- amorphous In-Ga-Zn oxide (In:Ga:Zn = 3:1:1), In atom (bonded to 5 O and 1 H; to 6 O without the defect; 2.04 Å from the defect) at an O vacancy holding one H (charge +1; as H on metal; the missing O was bonded to 4 In; nearest metals In at 2.1 Å, In at 2.2 Å, In at 2.6 Å, In at 2.6 Å and In at 3.7 Å): LAK on r2SCAN geometries (remark: such values missed their lab check, which had only other elements; a learned potential made the glass) quadrupole coupling C_Q of ¹¹⁵In 153 MHz
- aqueous cleavage of the Ge-Ge bond of Ge(OH)-Ge at a corner of a ten-atom cage cut from germanium and capped with H, as on a (111) face (a cluster model of germanium) by F⁻, direct reaction in 1 M etchant without forming an adduct, 3 extra explicit solvent waters: ωB97M-V/C-PCM//B3LYP-D4 (remark: this method missed its lab check) Gibbs energy of the reactant complex relative to the separated reactants (25 °C) 28.3 kJ/mol, Gibbs energy of the intermediate relative to the separated reactants (with the bond broken and a new group on the center, 25 °C) 85.9 kJ/mol, Gibbs energy of the second transition state relative to the separated reactants (H transfer, 25 °C) 132.4 kJ/mol, Gibbs energy of the product complex relative to the separated reactants (25 °C) 63.3 kJ/mol
- bare α-Al2O3(0001), reaction SiH2(NHtBu)2 → SiH2(NHtBu)* + NHtBu* (dissociative adsorption), periodic cell with a 1.37 nm² cross section: HSE06-D3(BJ)//r2SCAN+rVV10 theoretical gap of the thin slab with its surface states (before the step) 6.16 eV, highest occupied level of the slab (before the step, relative to vacuum) -7.43 eV, lowest unoccupied level of the slab (before the step, relative to vacuum) -1.27 eV
- a-In–Ga–Zn–O with cation ratio In:Ga:Zn = 2:1:1, O atom (bonded to 2 In and 1 Ga; 2.85 Å from the defect) at interstitial H (charge +1; as a hydroxyl; nearest metals Ga at 2.4 Å, Ga at 2.6 Å, Ga at 2.8 Å, In at 3.1 Å and Zn at 3.1 Å): r²SCAN (remark: such values missed their lab check; a learned potential made the glass) quadrupole coupling C_Q of ¹⁷O 5.54 MHz, field-gradient asymmetry η 0.58
- surface reaction SiHCl<sub>3</sub>* → SiCl<sub>3</sub>* + H* on the (110) face of CsCl-type RuSi with mixed Ru–Si termination and 3.1 preadsorbed PF<sub>3</sub> per nm², simulation cell of 0.97 nm² in the surface plane: RPBE//rev-vdW-DF2 energy of the transition state relative to the gas-phase reactant 1.46 eV
- Rh(acac)(CO)<sub>2</sub>* → Rh(CH<sub>3</sub>C(O)CHC(CH<sub>2</sub>)O)(CO)<sub>2</sub>* + H* on Rh(111) with a C<sub>2</sub>H<sub>5</sub> precoverage of 5.1 per nm², 1.57 nm² cell, acac: acetylacetonate: RPBE//rev-vdW-DF2 (remark: the barrier may be too high, as the path starts above the reactants' lowest state; the reactant is unbound in this method, so this means little) activation barrier from the adsorbed reactant 3.07 eV
- α-Ga<sub>2</sub>O<sub>3</sub> (R-3c) with 1.56 at.% of the Ga sublattice occupied by Ta (6.5×10^20 cm^-3), neutral dopants repeated periodically, r2SCAN lattice constants of the undoped host, site symmetry 1, SOC neglected: r²SCAN (remark: not checked against measurements; another form is close in energy, and other methods may prefer it) dopant scattering potential for electrons (rms matrix element times cell volume, between states 0.59 Å⁻¹ apart and 1.04 eV from the band edge) 30 eV Å³
- Ge(100)-(2×1), with one H on each dimer atom, Hf atom (bonded to 4 Cl and H) of intact adsorbed HfCl4, coverage 0.78 per nm²: HSE06 ΔSCF on r2SCAN+rVV10 geometries (remark: not checked against measurements; less sure, as electrons probably drifted into a level that the hole pulls down; less sure for a transition metal in a compound) core-level Hf 4f7/2 binding-energy shift (relative to Hf bonded to 4 Cl in gaseous HfCl4) -1.97 eV
- a-In–Ga–Zn–O with cation ratio In:Ga:Zn = 5:1:3, O atom (bonded to 1 In and 3 Zn; 3.78 Å from the defect) at an O vacancy holding one H (charge -1; as H on metal; the missing O was bonded to 1 In, 1 Ga and 1 Zn; nearest metals Zn at 1.5 Å, In at 2.1 Å, Ga at 2.5 Å, Zn at 3.3 Å and Zn at 3.4 Å): LAK on r2SCAN geometries (remark: such values missed their lab check; a learned potential made the glass; it may ionize in a larger cell; metals trap two of the electrons, and in HSE06 such forms are almost never as stable as charge +1; the sign means little, as η is near 1) quadrupole coupling C_Q of ¹⁷O 1.25 MHz
- gaseous GeS2, name: germanium disulfide: binary-encounter-Bethe (BEB) theory on G0W0 levels//ωB97X-D3(BJ) (remark: not checked against measurements) total electron-impact ionization cross section at 100 eV 10.1 Å², total electron-impact ionization cross section at 200 eV 7.36 Å², total electron-impact ionization cross section at 500 eV 4.04 Å², total electron-impact ionization cross section at 1000 eV 2.38 Å²
- amorphous ternary oxide containing indium and gallium in a mole ratio of 1 to 5, Ga atom (neighbours O at 1.85, 1.85, 1.87, 2.02 and 2.35 Å; nearest metal Ga at 2.76 Å; 4.1 Å from the defect) at an O vacancy with one H 2.1 Å away (charge 0; as H on metal; the missing O was bonded to 3 Ga; the metals nearest to the vacant site are Ga at 1.7 Å, Ga at 2.2 Å, Ga at 2.4 Å, Ga at 3.2 Å and Ga at 3.4 Å): r²SCAN (remark: a learned potential made the glass; this form is never the stable one in HSE06) net s spin on the atom (in its PAW sphere) 0.003 electrons, net p spin on the atom (in its PAW sphere) 0.002 electrons, net d spin on the atom (in its PAW sphere) 0.000 electrons
- HfSiO4 (space group I41/amd), Si on Hf's site next to interstitial H, charge -1: r²SCAN (remark: such values missed their lab check, which had only other elements) initial-state Hf 4f binding-energy shift from the perfect crystal (one atom 3.6 Å from the defect's centre) -0.79 eV, initial-state Hf 4f binding-energy shift from the perfect crystal (one atom 3.7 Å from the defect's centre) 0.13 eV